* Mg₂Rh₄Ga₃ [C2/m]: r²SCAN bulk modulus 142 GPa